Computed values

scalar-relativistic r2SCAN predicts that the isolated neutral Ga–Cd diatomic system (lowest electronic state found) has a HOMO energy at 0.3 Å of -2.92 eV, a HOMO energy at 0.35 Å of -2.07 eV, a HOMO energy at 0.4 Å of -3.33 eV, a HOMO energy at 0.45 Å of -6.59 eV, a HOMO energy at 0.5 Å of -5.64 eV and a HOMO energy at 0.6 Å of -4.94 eV.